DFT results

Cu2HgSiSe2Te2 [C2] / HISS+SOC / volume per atom: 25.0 Å³/atom
BaSrAgBi [F-43m], +4.5% biaxial strain in the (111) plane / HISS / volume per atom: 37.6 Å³/atom
Cs2Li3At5 [C2/m], +3.6% biaxial strain in the (100) plane / optB88-vdW / volume per atom: 43.9 Å³/atom
tetragonal MnPd5P [P4/mmm, no. 123] / HSE12 / volume per atom: 15.0 Å³/atom
cubic aluminum monophosphide, (110) in-plane biaxial strain of +1% / WC / volume per atom: 20.8 Å³/atom
RbLi2ScSb2 [P-3m1] / DFT-LDA / volume per atom: 25.2 Å³/atom
monoclinic ordered NaAlS1.5Se0.5 [C2, no. 5] / r2SCAN meta-GGA / volume per atom: 23.4 Å³/atom
Rb2CaBr2I2 [I4/mmm] / rev-vdW-DF2 / volume per atom: 41.8 Å³/atom